formula & symmetry & system & method & remark & result \\
\hline
tetragonal TiTaN$_2$ & I4$_1$/amd & nickel substituting for nitrogen ($\mathrm{Ni_{N}}$), chemically ordered alloy & r2SCAN & - & Bader charge of Ni -1.52 e; magnetic moment of Ni 0.0 μB; relaxation volume 9.1 Å³; shortest Ni-Ti distance 2.21 Å; shortest Ni-Ta distance 2.29 Å \\
NiAl & Pm-3m & Ni on Al's site at the antiphase boundary on (110), with a shift of 1/2[1-11], after sliding sideways from the ideal structure & r2SCAN & - & Bader charge of Ni (on the site nearest the fault plane) -0.50 e; distance from Ni to its nearest atom (on the site nearest the fault plane) 2.504 Å; Bader charge of Ni (far from the fault) -0.22 e; distance from Ni to its nearest atom (far from the fault) 2.5 Å; relaxation volume (far from the fault) -3.0 Å³ \\
single Ni atom on unsupported 1H-phase WS$_2$ monolayer with a pore left by removing one W and its full shell of six S & - & in its adsorbed configuration & r2SCAN+rVV10 & - & Bader charge of Ni -0.05 e; Hirshfeld moment of Ni 1.21 μB; net spin moment 4 μB; shortest Ni-W distance 2.63 Å \\
orthorhombic Mo$_2$C & Pbcn & nickel interstitial ($\mathrm{Ni_{i}}$) & r2SCAN & - & Bader charge of Ni -0.45 e; magnetic moment of Ni 0.0 μB; relaxation volume 11.2 Å³; shortest Ni-C distance 2.05 Å; shortest Ni-Mo distance 2.29 Å \\
clean NiSi(010) slab (Miller indices referred to the Pnma cell with b shortest) & - & surface Ni atom (bonded to 5 Si, and to Al of the adsorbate; 0.1 Å below the adsorbate-free surface's top heavy atom) beside intact adsorbed AlEt3, adsorbed at a surface density of 0.89 × 10¹⁴ per cm² & r2SCAN on r2SCAN+rVV10 geometries & the thin slab distorts; the surface is metastable, as it has a lower form; at best metastable, as a reacted form is lower & Bader charge of Ni (ground state) -0.54 e; Bader charge of Ni (with the core hole, counting its charge) -0.12 e \\
one Ni atom on free-standing monolayer h-BN with a Stone-Wales defect & - & where it lands from below & r2SCAN+rVV10 & the atom heals the defect & Bader charge of Ni -0.22 e; Hirshfeld moment of Ni 0.00 μB; net spin moment 0 μB; shortest Ni-B distance 1.85 Å \\
one Ni atom on free-standing pristine graphene, at 2% biaxial tension & - & in its adsorbed configuration & r2SCAN+rVV10 & - & Bader charge of Ni 0.50 e; Hirshfeld moment of Ni 0.00 μB; net spin moment 0 μB; shortest Ni-C distance 2.08 Å \\
tetragonal WSi$_2$ & I4/mmm & nickel substituting for tungsten ($\mathrm{Ni_{W}}$) & r2SCAN & - & Bader charge of Ni -0.12 e; magnetic moment of Ni 0.0 μB; relaxation volume -2.0 Å³; shortest Ni-Si distance 2.52 Å; shortest Ni-W distance 3.16 Å \\